(101) SrZnSbF surface [P4/nmm, No. 129], terminated by Sb over ZnF by DFT (r2SCAN) => specific surface energy 0.55 J/m2
magnesium ferrite (MgFe₂O₄) [Imma, No. 74], (001) face, terminated by a half layer of Fe₂O₄ over Fe by r2SCAN+U => specific surface energy 1.39 J/m2